DFT results

We ran AM05 on MnPd2In (Fm-3m, cubic) and found that its net magnetic moment μ is 1.1 μB per atom.